First-principles data

| crystal | space group | case | method | result |
|---|---|---|---|---|
| TaAgCu2 | I4/mmm | on the lattice of TaRuCu2 | PBEsol | density of states N(E) averaged over approximately E_F ± 0.2 eV 0.802 states/eV per atom; mean magnitude of the group velocity on the Fermi surface 3.172 10⁵ m/s; Drude ħω_p (rms average over x, y and z) 4.687 eV; ab-plane unscreened plasma frequency 5.261 eV; Drude plasma energy ħω_p along the c axis 3.247 eV; orientation-averaged ρλ product 9.583 10⁻¹⁶ Ω m² |
| Sc2RuIr | Fm-3m, #225 | lattice parameters set to Sc2RuCo values | LDA | density of states N(E) averaged over approximately E_F ± 0.2 eV 0.384 states/eV per atom; mean magnitude of the group velocity on the Fermi surface 8.236 10⁵ m/s |